First-principles data

Task: estimate the ωB97X-D3(BJ) result for gaseous NH3⁺ (doublet, cation of: ammonia).
Answer: zero-point energy 0.892 eV

Task: estimate the ωB97X-D3(BJ) result for gaseous SiEt (name: ethylsilicon).
Answer: zero-point energy 1.734 eV, lowest harmonic wavenumber 162 cm-1 and highest harmonic wavenumber 3131 cm-1

Task: estimate the ωB97X-D3(BJ) result for gaseous Ir(acac)(C4H6)⁺ (doublet, cation of: (acetylacetonato)(butadiene)iridium).
Answer: zero-point energy 5.549 eV

Task: estimate the ωB97X-D3(BJ) result for gaseous P(CF3)2 (name: bis(trifluoromethyl)phosphorus).
Answer: zero-point energy 0.798 eV

Task: estimate the ωB97X-D3(BJ) result for gaseous Hf(OMe)4(OH2)⁺ (doublet, cation of: aquatetramethoxohafnium).
Answer: zero-point energy 5.131 eV

Task: estimate the ωB97X-D3(BJ) result for gaseous TaCl4(NMe2)⁻ (doublet, anion of: tetrachloro(dimethylamido)tantalum).
Answer: zero-point energy 2.364 eV

Q: What does ωB97X-D3(BJ) give for gaseous SiF2(OH)⁻ (singlet, anion of: difluoro(hydroxo)silicon)?
A: The zero-point energy is 0.497 eV, the lowest harmonic wavenumber is 176 cm-1 and the highest harmonic wavenumber is 3830 cm-1.

Q: What does ωB97X-D3(BJ) give for gaseous TiOCl2⁻ (doublet, anion of: dichlorooxotitanium)?
A: The zero-point energy is 0.133 eV.